{"compound": "Ti2Zr3Si3", "space_group": "P63/mcm", "system": "Ag atom occupying a Ti lattice site (Ag_Ti), 1 in 8", "method": "DFT-PBEsol", "substitution energy [eV]": 2.11}
{"compound": "Al2PSb", "space_group": "R3m", "system": "(11-20) face, 10.3 Å film", "method": "DFT-PBEsol", "surface energy [J/m2]": 0.62}
{"compound": "mercury gallium telluride (HgGa2Te4)", "space_group": "I-42m", "method": "PET-OMAD-S (machine-learned potential)", "elastic constant C44 [GPa]": 17.46, "Poisson's ratio (Hill average)": 0.329, "longitudinal speed of sound in a polycrystal [km/s]": 2.806, "transverse speed of sound in a polycrystal [km/s]": 1.416, "elastic Debye temperature [K]": 150.6}
{"compound": "ZnPO3", "space_group": "R3", "method": "PBE+D3", "formation energy [eV/atom]": -1.58}
{"compound": "Al2B3N5", "space_group": "Cm", "system": "neutral N monovacancy (V_N) (site 5 of 5), 30-atom cell", "method": "HSEsol", "computed widest gap near the Fermi level [eV]": 1.544, "computed gap between filled and empty levels [eV]": 1.001, "net spin moment of the cell [μB]": 1, "largest spin moment on one atom [μB]": 0.144}
{"compound": "Li2S", "space_group": "Immm", "system": "Bi substituting for S, under +3.6% of biaxial strain in the (110) plane, 1 in 8", "method": "DFT-PBE", "computed widest gap near the Fermi level [eV]": 1.219, "computed gap between filled and empty levels [eV]": 0.000}
{"compound": "Zn2HgSeTe2", "space_group": "Cm", "system": "under +4.5% of biaxial strain in the (10-10) plane (on the ordered crystal's own axes)", "method": "optB86b-vdW", "computed gap between filled and empty levels [eV]": 0.056}
{"compound": "antiferrodistortive STO", "system": "(100) face, 5.6 Å film", "method": "DFT-PBE", "surface energy [J/m2]": 0.77}